DFT results

| formula | space group | case | theory | result |
|---|---|---|---|---|
| Zr35Al | P-6m2 | no spin | DFT-r2SCAN | formation energy per atom -0.01 eV per atom |
| Ge2BSb(211) | I-42d, #122 | - | DFT-r2SCAN | E_surf 0.99 J/m^2 |